DFT results

scalar-relativistic MP2 predicts that a neutral K atom interacting with a neutral Pb atom in vacuum (lowest electronic state found, head-on collision, by centre-of-mass energy) (remark: not checked against measurements) has a distance of closest approach (at 300 eV) of 0.890 Å, a distance of closest approach (at 1000 eV) of 0.641 Å and a distance of closest approach (at 3000 eV) of 0.4488 Å.

scalar-relativistic r2SCAN gives a neutral S atom interacting with a neutral Br atom in vacuum (lowest electronic state found, head-on collision, by centre-of-mass energy) (remark: not checked against measurements) a distance of closest approach (at 1000 eV) of 0.519 Å and a distance of closest approach (at 3000 eV) of 0.343 Å.